Simulation summary

Task: estimate the anisotropic Eliashberg theory in PBEsol result for AcOsN3 (space group #221).
Answer: Tc (aniso. Eliashberg) 3.7 K